Simulation summary

Formula  System  Functional  Remark  log10 of the diffusion pre-exponential factor D0 in cm²/s, charge state +1, 100 to 400 °C
interstitial H in amorphous In-Ga-Zn-O with an In:Ga:Zn atomic ratio of 1:4:1  realization no. 8 of the 174-atom cell  HISS + transition-state theory with r2SCAN prefactors  a learned potential made the glass; the activation energy is too high, to judge by measurements  -0.7